First-principles data

Ga2Al2BAs5 (R3m), +1.5% biaxial strain in the (10-10) plane by r2SCAN+rVV10 → E_strained − E_unstrained 5.009 meV/atom, mean in-plane stress (negative in compression) 2.515 GPa